Simulation summary

bare platinum(111), reaction MoCl5 → MoCl4* + Cl* at a full inhibitor layer of butanal (bound by butanal → C4H7O* + ½ H2; 5.4 per nm²), 1.67 nm² surface unit cell
functional: r²SCAN+rVV10
remark: the inhibitors move aside, over an unknown barrier; the reference layer relaxed to a lower form
Mo–Cl distance between the reacting atoms in the transition state: 2.94 angstrom
Cl–Pt distance between the reacting atoms in the transition state: 2.62 angstrom

clean TiN(100), reaction MoO2Cl2 → MoO2Cl* + Cl* at a full inhibitor layer of iodoethane (bound by EtI → C2H5* + I*; 1.7 per nm²), less one molecule per cell,, 1.78 nm² surface unit cell
functional: r²SCAN+rVV10
remark: an unconfirmed saddle; its electronic state is in doubt
Mo–Cl distance between the reacting atoms in the transition state: 4.17 angstrom
Cl–Ti distance between the reacting atoms in the transition state: 2.78 angstrom